Computed values

| compound | symmetry | theory | ΔH_f [eV/atom] | experimental value |
|---|---|---|---|---|
| cubic Laves phase LaMg2 | - | DFT (PBE) | -0.13 | - |
| B2O3 | P32 | r2SCAN meta-GGA | -2.51 | B2O3 (phase not stated): formation enthalpy = -1272.8 kJ/mol (298 K, crystalline) |
| trigonal As1 Cu1 Mg1 | P-3, no. 147 | r2SCAN meta-GGA | -0.24 | - |
| hexagonal Pb1 Sc2 | P63/mmc, no. 194 | r2SCAN meta-GGA | -0.49 | - |
| hexagonal C1 I1 Y2 | P63/mmc, no. 194 | r²SCAN+rVV10 | -0.97 | - |
| orthorhombic Ga4 Mg1 | Cmmm, no. 65 | DFT (PBE) | -0.06 | - |
| triclinic K3 Se6 Ta1 | P1, no. 1 | r2SCAN meta-GGA | -1.02 | - |
| rhombohedral P3 Y4 | R-3m, no. 166 | r²SCAN+rVV10 | -1.59 | - |